Simulation summary

[r2SCAN] Hf0.5Zr0.5O2 (Pca2₁) doped with Sn at 6.25% of the cation sublattice, (001) epitaxial film, biaxial strain of 0%, alloy modelled by one Hf15Zr15Sn2O64 SQS, spatially uniform switching via a tetragonal structure (remark: not checked against measurements): polarization switching barrier = 59.2 meV per formula unit, energy offset of the reversed-polarization state from the starting state, without dopant migration = 1.5 meV per formula unit, half of the polarisation reversal 2P_s along the c-axis = 49.6 μC/cm²
[ωB97X-D3(BJ)] the gas-phase oxidative addition Pt(CH3)2(CO)2 + HI → PtH(CH3)2I(CO)2: Hirshfeld charge of Pt in the first reactant = 0.27 e, bond distance d(I–H) (reactant 2, reacting bond) = 1.61 Å, Mayer bond order (MBO) of the reactive I–H bond in the second reactant = 0.99, I Hirshfeld charge (reactant 2) = -0.06 e
[r²SCAN ΔSCF] amorphous In-Ga oxide (In:Ga = 1:5), O atom (of a hydroxyl; neighbours Ga at 1.89 Å (which has 4 O), Ga at 1.91 Å (5 O); H at 0.972 Å; 0.97 Å from the defect) at interstitial H (charge -1; as a hydroxyl; nearest metals Ga at 2.5 Å, Ga at 2.6 Å, Ga at 2.8 Å, Ga at 3.0 Å and Ga at 3.2 Å) (remark: a learned potential made the glass; metals trap two of the electrons, and in HSE06 such forms are almost never as stable as charge +1; includes a lasting rearrangement of the glass; without the cell's charged background, about 0.2 eV higher per unit of positive charge): O 1s core-level shift (CLS) from the mean O binding energy in the pristine film = 1.94 eV
[HSE06] MgO in Fm-3m, Au on Mg's site, charge 0, spin 1/2, about D4h symmetry, nucleus: Au with 6 O at 2.19 to 2.37 Å, part of the defect and with the most spin: Voronoi spin population of the atom = 0.544 electrons, s-orbital spin population in the atom's PAW sphere = -0.016 electrons, site-projected net spin of p character (PAW sphere) = -0.011 electrons, Nd↑ − Nd↓ in the atom's PAW sphere = 0.567 electrons
[r2SCAN] Sn on In's site with added F near the interface of amorphous HfO2 on amorphous In2O3, 0.3 Å into the amorphous In2O3 from interface 1 (remark: one site in one model; includes a wider rearrangement of the stack; not checked against measurements): energy released on binding a free F atom, with the Fermi level at the valence-band maximum of amorphous In2O3 = 2.97 eV
[PBEsol] one Mo adatom on the Ti(0001) surface biaxially compressed by 3% (remark: the same calculation in r2SCAN+rVV10 missed its lab check on metal adatoms; probably depends on the cell's size; the program warned about an electronic state; functionals disagree on its spin; the clean slab's structure differs between functionals): adsorption energy relative to the free atom (negative = bound) = -5.840 eV
[rev-vdW-DF2] Al(CH3)2Cl adsorbed on the (110) face of NiAl terminated by both aluminum and nickel and already bearing 22.4 nickel adatoms per square nanometer, supercell area of 0.94 nm² (remark: the surface itself rearranges; the program warned about an electronic state; the layer rearranges into a higher form than its reference, and a lower one may exist): Bader net charge Q_ads = 0.36 e, ΔΦ_ads = -0.75 eV, highest unscaled harmonic adsorbate frequency ω_max = 3020 cm-1
[HISS] 3C-SiC, cobalt-on-silicon substitution, total magnetic moment 4 μB for q = -1 and 3 μB for q = -2 (remark: the spin is unsure; such barriers missed their lab check, and real ones can be far lower): Eb,n (classical, CC diagram, q = -1 before capture) = 0.15 eV, nonradiative electron capture barrier in the Marcus approximation, charge state -1 before capture = 0.14 eV
[rev-vdW-DF2//r²SCAN+rVV10] hydroxylated hexagonal La2O3(0001) with a surface OH concentration of 10.0 × 10¹⁴ cm⁻², reaction O-H* + LaCp3 → O-La(C5H5)2* + CpH (first ligand exchange), 1.20 nm² supercell (remark: r2SCAN+rVV10 missed its lab check on barriers; a barrierless path may exist; a higher saddle may lie on the way): activation energy from the adsorbed state = 0.62 eV, ΔE‡ measured from the infinitely separated reactants = -1.13 eV, backward barrier from the adsorbed products = 0.20 eV, max(Ej − Ei) over all states i and later states j of the reaction path, including the desorbed state = 0.95 eV
[optB88-vdW on rev-vdW-DF2 geometries] bare Au(111), ordered monolayer of the alcohol C18H38O (R-OH → RO* + ½ H2, R = octadecyl), 3.92 molecules per nm², 2 per cell (remark: this kind of calculation missed its lab check; such changes were mostly too negative; noisy by about 0.05 eV; without the herringbone reconstruction): ΔΦ = -0.78 eV
[harmonic transition-state theory on rev-vdW-DF2] reaction Al(iPr-amd)(C2H5)2* → Al(iPr-amd)(C2H5)* + C2H5* on Al-terminated Ni2Al3(10-11), iPr-amd: N,N'-diisopropylacetamidinate (remark: this method missed its lab check on barriers): log10 of the forward rate constant in s⁻¹ at 200 °C = 3.2, log10 of the forward rate constant in s⁻¹ at 300 °C = 4.9, log10 of the forward rate constant in s⁻¹ at 400 °C = 6.1, log10 of the backward rate constant in site⁻¹ s⁻¹ at 300 °C and unit coverages = -4.7, log10 γ at 300 °C, γ = reaction probability per gas-surface collision = -2.5
[PBEsol] cubic CaO in Fm-3m, cubic, fully relaxed (001)[110] shear deformation: τ_true at shear strain γ = 1.4% = 1.08 GPa, τ_true at shear strain γ = 3.5% = 2.70 GPa, τ_true at shear strain γ = 7% = 5.28 GPa, τ_true at shear strain γ = 10.5% = 7.64 GPa, τ_true at shear strain γ = 14% = 9.69 GPa, τ_true at shear strain γ = 17.5% = 11.3 GPa